Calculated properties

Calculations on an O atom (of a hydroxyl; neighbours Zn at 2.10 Å (which has 5 O), In at 2.21 Å (4 O), In at 2.30 Å (6 O); H at 0.968 Å; 0.97 Å from the defect) at interstitial H (charge -1; as a hydroxyl; nearest metals Zn at 2.4 Å, Zn at 2.7 Å, In at 2.7 Å, In at 2.9 Å and In at 2.9 Å) in amorphous In-Ga-Zn oxide (In:Ga:Zn = 3:1:1) with r2SCAN ΔSCF (remark: a learned potential made the glass; metals trap two of the electrons, and in HSE06 such forms are almost never as stable as charge +1; includes a lasting rearrangement of the glass; without the cell's charged background, about 0.2 eV higher per unit of positive charge) yield an O 1s BE shift vs. mean O BE of the defect-free film of 1.71 eV.
Calculations on the band of the symmetric N-H stretch of weakly hydrogen-bonded NH2 bonded to Ga and Hf (one mode per cell) at the reacting site after the step N-H* + HfCl4 → N-HfCl3* + HCl on NH<sub>2</sub>/H-terminated GaN(10-10) (one NH<sub>2</sub> on each surface Ga, one H on each surface N) (supercell cross-section 1.0 nm²) with r2SCAN+rVV10 (remark: the product may have lower forms) yield a harmonic frequency of 3395 cm^-1 and a harmonic band position after H → D exchange of 2455 cm^-1.
Calculations on the vapor-phase ligand metathesis of InCl<sub>3</sub> with SiH(CH<sub>3</sub>)<sub>3</sub> giving InHCl<sub>2</sub> and SiCl(CH<sub>3</sub>)<sub>3</sub> with transition-state theory with Eckart tunneling on ωB97M-V//ωB97X-D3(BJ) (remark: not checked against measurements) yield a log10 P<sub>rxn</sub> (per collision, T = 100 °C, high-pressure limit) of -11.9, a log10 P<sub>rxn</sub> (per collision, T = 200 °C, high-pressure limit) of -10.5, a log10 P<sub>rxn</sub> (per collision, T = 300 °C, high-pressure limit) of -9.5 and a log10 P<sub>rxn</sub> (per collision, T = 400 °C, high-pressure limit) of -8.9.
Calculations on H<sub>i</sub>–v<sub>Ga</sub> in β-gallium(III) oxide [C2/m, monoclinic] (4-fold O-coordinated Ga site, mean distance 1.84 Å, total magnetic moment 1 μB for q = -1 and 0 μB for q = -2, metastable configuration for q = -1) with HSE (remark: such values missed their lab check) yield a relaxation energy in charge state -1, from the equilibrium geometry of charge state -2 of 1.09 eV, a dimensionless Huang–Rhys coupling constant S for the defect relaxing in charge state -1 from its charge -2 geometry of 26, an effective vibrational energy ħΩ of the charge -1 state along the -1/-2 configuration coordinate of 35 meV, a relaxation energy in charge state -2, from the equilibrium geometry of charge state -1 of 1.35 eV, a dimensionless Huang–Rhys coupling constant S for the defect relaxing in charge state -2 from its charge -1 geometry of 30 and an effective vibrational energy ħΩ of the charge -2 state along the -1/-2 configuration coordinate of 40 meV.
Calculations on Ti<sub>Au</sub> in purple plague [Fm-3m, cubic] with RPBE on r2SCAN geometries (remark: not checked against measurements) yield a Ti impurity formation energy, referenced to bulk Ti and bulk Au of 3.28 eV.
Calculations on W<sub>In</sub> in indium gallium zinc oxide [R3m, rhombohedral] (ordered structure, charge state +2, 1 unpaired electron, free-carrier scattering neglected, defect concentration 1 × 10²⁰ cm⁻³) with HSE06 (partly with r2SCAN force constants) + T-matrix and Boltzmann transport (remark: the same calculation in r2SCAN missed its lab check on dopants that give free carriers; leaves out scattering by the defect's spin or reorientation; the change in the bonds probably reaches beyond the atoms calculated; the real, disordered material conducts heat much less well) yield a mean phonon-defect scattering rate at 0.5 THz (mass perturbation only) of 0.0056 ns⁻¹, a mean phonon-defect scattering rate at 1 THz (mass perturbation only) of 0.099 ns⁻¹, a mean phonon-defect scattering rate at 1.5 THz (mass perturbation only) of 0.67 ns⁻¹, a mean phonon-defect scattering rate at 2 THz (mass perturbation only) of 4.3 ns⁻¹, a mean phonon-defect scattering rate at 3 THz (mass perturbation only) of 15 ns⁻¹ and a mean phonon-defect scattering rate at 4 THz (mass perturbation only) of 29 ns⁻¹.
Calculations on the reaction ZrSi2(s) + SiCl4(g) → 3 Si(s) + ZrCl4(g) with r2SCAN+rVV10//rev-vdW-DF2 (remark: this method missed its lab check, putting depositions too far uphill) yield a ZPE-uncorrected reaction energy (electronic energies only) of -0.61 eV, a reaction Gibbs energy at 200 °C with all gaseous species at partial pressures of 1 bar of -0.74 eV, a reaction Gibbs energy at 300 °C with all gaseous species at partial pressures of 1 bar of -0.77 eV and a reaction Gibbs energy at 400 °C with all gaseous species at partial pressures of 1 bar of -0.80 eV.
With r²SCAN, we obtain for an O atom (bonded to 2 In and 1 Ga; 3.71 Å from the defect) at interstitial H (charge +1; as a hydroxyl; nearest metals Ga at 2.4 Å, In at 2.5 Å, Ga at 2.5 Å, Ga at 2.8 Å and Ga at 3.0 Å) in amorphous phase of In-Ga-Zn-O with 2:3:1 cation stoichiometry (remark: not checked against measurements; a learned potential made the glass; includes a lasting rearrangement of the glass; without the cell's charged background, about 0.2 eV higher per unit of positive charge; with the core hole its sign may differ) an O 1s binding energy shift without final-state effects, relative to the O average in the defect-free film of 0.08 eV and an initial-state chemical shift of the O 1s XPS binding energy from the same atom's defect-free value of 0.35 eV.
With G0W0@ωB97X-D3(BJ)//ωB97X-D3(BJ), we obtain for gaseous AlH2(NH3) (name: amminedihydridoaluminium) (remark: not checked against measurements) an electron binding energy of occupied level 7, numbered downward from the highest with degenerate levels taken together of 18.8 eV and an electron binding energy of occupied level 8, numbered downward from the highest with degenerate levels taken together of 30.0 eV.
With harmonic transition-state theory on rev-vdW-DF2, we obtain for the surface reaction CH<sub>3</sub>CH(CH<sub>2</sub>)NC(CH<sub>3</sub>)NCH(CH<sub>3</sub>)CH<sub>3</sub>_ads → CH<sub>3</sub>CH(CH<sub>2</sub>)NC(CH<sub>2</sub>)NCH(CH<sub>3</sub>)CH<sub>3</sub>_ads + H_ads on NiSi(010) terminated by both Ni and Si atoms (axis convention b < a < c) (remark: this method missed its lab check on barriers; the surface itself rearranges) a log₁₀(k_−1/s⁻¹), reverse step, per site with θ = 1 for each reacting adsorbate, T = 300 °C of 5.1.
With LC-ωPBE-D3(BJ)/SMD//B3LYP-D4, we obtain for the acid hydrolysis of the Si–F bond in Si(SiH<sub>3</sub>)<sub>3</sub>–F (a cluster model of halogen-etched silicon) by H<sub>3</sub>O⁺ in aqueous solution (6 more waters included explicitly, 1 mol dm⁻³ etchant, proceeds directly with no adduct) (remark: this method missed its lab check; the change with temperature is unreliable; probably too high, as the hydronium must stay beside the bond) a log10 of the pseudo-first-order Eyring rate constant per bond in s⁻¹ at 80 °C and 1 mol/L etchant of 3.4 and a log10 of the pseudo-first-order Eyring rate constant per bond in s⁻¹ at 160 °C and 1 mol/L etchant of 3.6.
With r²SCAN, we obtain for an O atom (bonded to 2 In and 2 Zn; 3.04 Å from the defect) at an O vacancy holding one H (charge +1; as H on metal; the missing O was bonded to 3 In; nearest metals In at 2.1 Å, In at 2.3 Å, In at 2.5 Å, Zn at 3.4 Å and In at 3.5 Å) in amorphous In-Ga-Zn oxide (In:Ga:Zn = 5:1:6) (remark: not checked against measurements; a learned potential made the glass; without the cell's charged background, about 0.2 eV higher per unit of positive charge; with the core hole its sign may differ) an O 1s binding energy shift without final-state effects, relative to the O average in the defect-free film of 0.25 eV and an initial-state chemical shift of the O 1s XPS binding energy from the same atom's defect-free value of 0.26 eV.
Calculations on the gas-phase reaction of (η5-C5H5)Ni(NO) with HCl to form NiCl(NO) and C5H6 with ωB97M-V//ωB97X-D3(BJ) (remark: this method missed its lab check on activation energies; spin-contaminated; part of the path wasn't followed, so the barrier may be higher; a lower saddle may exist) yield a H(TS) − H(separated reactants) at 298 K on the singlet (S = 0) surface of 75.2 kJ mol⁻¹.
Calculations on tetragonal (P42/nmc) Hf<sub>0.5</sub>Zr<sub>0.5</sub>O<sub>2</sub> co-doped with Al on 3.12% and Sc on 3.12% of the cation sites, with compensating vacancies on 1.56% of the O sites (fully relaxed, single Hf<sub>15</sub>Zr<sub>15</sub>AlScO<sub>63</sub> SQS) with r²SCAN (remark: the same calculation in r2SCAN+rVV10 missed its lab check) yield a relative energy with respect to the ferroelectric Pca2_1 phase of 23.9 meV per formula unit.
Calculations on C<sub>Si</sub>–Al<sub>Si</sub> in low quartz (silica) (spin state with total moment 1 μB for defect charge 0 and 0 μB for defect charge -1) with HSE yield a configuration coordinate displacement ΔQ for the 0/-1 transition of 5.91 amu^½ Å and a ΔR<sub>max</sub> between charge states 0 and -1 of 0.68 angstrom.
With PBEsol on r2SCAN+rVV10 geometries, we obtain for a shorted capacitor of polar (Pca21) Hf0.5Zr0.5O2 (001) between Ta-ended TaN(111) electrodes (8 cation planes thick, ordered alloy, rock-salt TaN strained to fit the film, abrupt single-domain model, polarization counted from cubic fluorite, with 1 O removed for each outermost cation at its top interface, polarized toward the top interface) (remark: not checked against measurements; an electrode reconstructed; an electrode reconstructed in the reference capacitor; includes any change in the interface's reconstruction) a formation energy of the O-deficient interface from the stoichiometric one, referenced to O<sub>2</sub> at 0 K without correction of 4.85 eV per O removed.
With BEEF-vdW on rev-vdW-DF2 geometries, we obtain for an ordered monolayer of the phosphonic acid C10H6F17O3P (R-PO(OH)2 → RPO3* + H2, R = 1H,1H,2H,2H-perfluorodecyl) on adsorbate-free Au(111) surface (3.43 molecules/nm², 1 per cell) (remark: not checked against measurements; without the herringbone reconstruction) a reaction energy per molecule relative to the uncoated surface and gas-phase molecules (negative = favorable) of 0.77 eV and a work function of the bare surface of 5.37 eV.
Calculations on a Mg_Ga substituent at a Ga dangling-bond site with three N back-bonds near the Si<sub>3</sub>N<sub>4</sub>/polar-GaN interfaces (0.6 Å from the Si<sub>3</sub>N<sub>4</sub>/Ga-face GaN(0001) interface (interface 1), on the GaN side) with HISS (remark: one site in one model; the defect moves or rebonds away from this site; the same calculation in HSE06 missed its lab check) yield a trap energy E<sub>T</sub> − E<sub>V</sub> for the 0/-2 transition, with respect to the GaN valence band of 3.65 eV.
With r2SCAN ΔSCF on r2SCAN+rVV10 geometries, we obtain for a C atom (bonded to 3 H and N; one of 10 alike) of intact adsorbed Ta(NMe2)5 on bare Ir(111) slab (surface concentration Γ = 0.98 nm⁻²) (remark: not checked against measurements; partly dissociated, with a bond stretched by over 18%; the hole is probably overscreened in this small cell; a charge-transfer final state, so the main line may lie higher) a C 1s XPS chemical shift vs. C bonded to 3 H and N in gas-phase Ta[N(CH3)2]5 (adsorbate-free surface work function added) of 0.51 eV.
With HSE, we obtain for I<sub>Te</sub> in zincblende cadmium telluride [F-43m, cubic] (charge-state-specific ground-state geometry) (remark: not checked against measurements) a defect relaxation volume in charge state +1 at E<sub>F</sub> = E<sub>VBM</sub> of 14.9 Å3, a ΔV<sub>rel</sub> (q = +1, E<sub>F</sub> = E<sub>C</sub>) of 28.6 Å3, a formation energy shift per percent of tensile biaxial (001) strain, q = +1, at E<sub>F</sub> = E<sub>V</sub> of -26 meV/% and a ∂E<sub>form</sub>/∂ε for [110] uniaxial loading with free lateral relaxation, tensile strain positive, charge +1, Fermi energy at the VBM of -13 meV/%.
With DD-PBE0 on HSE06 geometries, we obtain for Si<sub>C</sub>–O<sub>C</sub> in 4H-silicon carbide (4H polytype, charge +1, spin 1/2, on the hexagonal site of C and the quasi-cubic site of C, about Cs symmetry, nucleus: O with 3 Si at 1.78 to 1.81 Å, part of the defect, 2.7 Å from the atom with the most spin) (remark: this charge is never the stable one) an isotropic hyperfine parameter a for ¹⁷O of -140 MHz, an electron–nuclear dipolar coupling constant T for ¹⁷O (A∥ = A<sub>iso</sub> + 2T) of -8.39 MHz, a nuclear quadrupole coupling constant of ¹⁷O of 6.41 MHz and a spin density integrated over the atom's Voronoi cell of 0.101 electrons.
With PBEsol on r2SCAN+rVV10 geometries, we obtain for a short-circuited TiN(111)/Al<sub>0.67</sub>Sc<sub>0.33</sub>N(0001)/TiN(111) capacitor with a wurtzite film and Ti-terminated electrodes (8 cation planes thick, ordered alloy with zigzag chains of the rarer cation, rock-salt TiN strained to fit the film, abrupt single-domain model, polarized from bottom to top, with one added H atom in the top electrode, one per 55 Å², neutral cell) (remark: not checked against measurements; the electrode is strained by up to 5.6%) an energy to add one H relative to H<sub>2</sub> at 0 K, uncorrected of 2.54 eV.
Calculations on the F–vacancy complex in osmium [P6<sub>3</sub>/mmc, hexagonal] (vacancies in thermal equilibrium, HF and H<sub>2</sub> partial pressures of 1 bar each, neglecting compound formation) with PBEsol on rescaled r2SCAN geometries (remark: not checked against measurements) yield a log10 of the fluorine solubility (atoms per host atom) at 100 °C of -85.5, a log10 of the fluorine solubility (atoms per host atom) at 400 °C of -49.3 and a log10 of the fluorine solubility (atoms per host atom) at 800 °C of -32.4.
Calculations on Bi<sub>Si</sub> in silicon carbodiimide nitride [Aea2, orthorhombic] (μ<sub>i</sub> = μ<sub>i</sub>(pure element) for every species) with r2SCAN with HSE06 band edges (remark: not converged with the cell's size; not checked against measurements) yield a ΔH<sub>f</sub> (E<sub>F</sub> = E<sub>VBM</sub> + E<sub>g</sub>/2) of 5.02 eV and a lowest-formation-energy charge state at midgap of -1 e.
With optB88-vdW//rev-vdW-DF2, we obtain for the reaction HCl* → Cl* + H* on Si-terminated CoSi2(111) precovered with 5.4 N per nm² (1.12 nm² cell) (remark: the same calculation in rev-vdW-DF2 missed its lab check on clean surfaces' barriers; the surface itself rearranges; counts from the reactant's rearranged layer; may include a further rebuilding of the surface; the layer is metastable) a transition-state energy relative to the gas-phase reactant of -0.03 eV and a TS energy shift, covered minus clean surface, gas-referenced of -0.05 eV.
With GGA-PBEsol, we obtain for a free-standing 0.2 nm thick (111) film of Ni [Fm-3m] (1 atomic layer) a maximum atomic magnetic moment of 0.85 μ_B and a summed site magnetic moments Σm_i per 1-atom cell of 0.85 μ_B.
Calculations on the etch step (*Ge)3GeBr + HF(g) → (*Ge)2GeBrF + *GeH (HF breaking the Ge-Ge back bond) on Ge(111) with a monolayer of Br (one on each outermost Ge atom) (supercell cross-section 1.25 nm²) with r2SCAN+rVV10 (remark: this method missed its lab check on barriers; a higher saddle may lie on the way; other bonds change too; the product probably lies well above its usual form) yield a backward barrier of 1.00 eV.
With HSE, we obtain for Rh<sub>Hf</sub> in HZO [Pc, monoclinic] (polar orthorhombic phase, Hf and Zr in alternate (001) planes, charge 0, spin 1/2, about C1 symmetry, nucleus: O with 1 Rh at 2.07 Å, 2 Zr at 2.13 to 2.25 Å and 1 Hf at 2.35 Å, 2.07 Å from the atom with the most spin) an oxygen-17 hyperfine interaction tensor eigenvalue closest to zero of -10.1 MHz, a ¹⁷O HFC principal value A<sub>ii</sub> (second largest in magnitude) of -11.2 MHz, an oxygen-17 hyperfine interaction tensor eigenvalue farthest from zero of -59.4 MHz and a core contribution to the ¹⁷O Fermi contact term of 12.6 MHz.
Calculations on an O atom (neighbours In at 2.20 Å (which has 4 O), In at 2.23 Å (6 O), In at 2.32 Å (5 O), In at 2.42 Å (5 O); 2.43 Å from the defect) at an O vacancy holding one H (charge +1; as H on metal; the missing O was bonded to 3 In; nearest metals In at 2.1 Å, In at 2.2 Å, In at 2.3 Å, In at 3.1 Å and In at 3.2 Å) in In<sub>2</sub>O<sub>3</sub> (amorphous) with HSE06 on r2SCAN geometries (remark: such values missed their lab check; a learned potential made the glass; the sign means little, as η is near 1) yield a C_Q(¹⁷O) of 2.27 MHz and an EFG tensor asymmetry of 0.95.
With r2SCAN+rVV10 on r2SCAN geometries, we obtain for an extra Sc atom in porous organosilicate glass (SiCOH) with two methyl groups to three Si (Fermi level at mid-gap) (remark: not checked against measurements; the glass is a bond-switching model; a higher charge may be more stable) a charge state with the lowest formation energy of 1 e.
Calculations on H<sub>i</sub>–Ta<sub>Zr</sub> in monoclinic zirconium dioxide [P2<sub>1</sub>/c, monoclinic] (charge -1, spin 1/2, about C1 symmetry, nucleus: O with 3 Zr at 2.09 to 2.25 Å, 1 H at 2.17 Å and 1 Ta at 2.17 Å, 2.17 Å from the atom with the most spin) with HSE yield an oxygen-17 hyperfine interaction tensor eigenvalue closest to zero of -2.92 MHz, a ¹⁷O HFC principal value A<sub>ii</sub> (second largest in magnitude) of 5.42 MHz, an oxygen-17 hyperfine interaction tensor eigenvalue farthest from zero of 7.17 MHz and a core contribution to the ¹⁷O Fermi contact term of 0.97 MHz.
Calculations on interstitial H (charge +1; 2.0 Å into the amorphous SiO2 from the interface; nearest its centre are H at 0.0 Å, O at 1.0 Å and Si at 2.3 Å) in a stack of amorphous SiO<sub>2</sub> with an amorphous ZrO<sub>2</sub> overlayer with PBEsol on HSE06 geometries (remark: atoms' shifts narrowly missed their lab check; one small model of the interface) yield a defect-induced initial-state O 1s CLS of a single atom at 3.5 Å from the centre of the defect of 0.22 eV, a defect-induced initial-state Si 2p CLS of a single atom at 3.5 Å from the centre of the defect of 0.12 eV and a defect-induced initial-state O 1s CLS of a single atom at 3.6 Å from the centre of the defect of 0.24 eV.